NbP2 (niobium diphosphide) (C2/m), +1% (001) biaxial strain, out-of-plane dimension fixed by DFT (r2SCAN) (remark: without LO-TO splitting) → highest optical phonon frequency at Γ 426 cm-1
Nb2Mo4IrPt (Pm) by DFT-PBEsol (remark: without LO-TO splitting) → highest optical phonon frequency at Γ 304 cm-1
WRu2Cu (Fm-3m) by DFT-PBEsol (remark: without LO-TO splitting) → highest optical phonon frequency at Γ 228 cm-1
Al2PtPd (P4/mmm) by hybrid DFT (HSE06) (remark: without LO-TO splitting) → highest optical phonon frequency at Γ 334 cm-1
Pt2NiRu5 (I4/mmm), in the Co2NiRu5 lattice by DFT (r2SCAN) (remark: without LO-TO splitting) → highest optical phonon frequency at Γ 278 cm-1
ZnSc2Hf (P4/mmm) by PET-MAD-S 1.6 (machine-learned potential) (remark: without LO-TO splitting) → highest optical phonon frequency at Γ 200 cm-1
ScAlO3 (scandium aluminate) (Pmn21) by DFT-PBEsol (remark: without LO-TO splitting) → highest optical phonon frequency at Γ 1042 cm-1
RbRhS2 (P-3m1) by DFT-PBEsol (remark: without LO-TO splitting) → highest optical phonon frequency at Γ 324 cm-1
Co4Pd (Immm) by DFT-PBEsol (remark: without LO-TO splitting) → highest optical phonon frequency at Γ 256 cm-1
AgBi3S6 (P-1) by MACE-MPA-0 (machine-learned potential) (remark: without LO-TO splitting) → highest optical phonon frequency at Γ 292 cm-1
FeB2 (iron diboride) (Pmmn) by hybrid DFT (HSE06) (remark: without LO-TO splitting) → highest optical phonon frequency at Γ 888 cm-1
LaZnPO (R-3m), -3% uniaxial strain along [11-20] by MACE-MPA-0 (machine-learned potential) (remark: without LO-TO splitting) → highest optical phonon frequency at Γ 388 cm-1
ZrV4Hf (F-43m), on the lattice of ZrV4W by DFT-PBEsol (remark: without LO-TO splitting) → highest optical phonon frequency at Γ 308 cm-1
Cu2ZrTe3 (C2/m), at 2 GPa by DFT-PBEsol (remark: without LO-TO splitting) → highest optical phonon frequency at Γ 245 cm-1
InCl3 (indium(III) chloride) (R-3), at 3 GPa by DFT (LDA) (remark: without LO-TO splitting) → highest optical phonon frequency at Γ 309 cm-1
LaPtSi3 (I4mm) by hybrid DFT (HSE06) (remark: without LO-TO splitting) → highest optical phonon frequency at Γ 403 cm-1